Computed values

Crystal; System; Theory; Remark; C_Q(¹⁷O) [MHz]; η (EFG)
low-density a-InGaZnO4 (ρ = 4.75 g/cm³); O atom (bonded to 1 Ga and 3 Zn at 1.84 to 2.07 Å), quenched sample no. 3, free of defects; r2SCAN; "such values missed their lab check; a learned potential made the glass"; 2.94; 0.85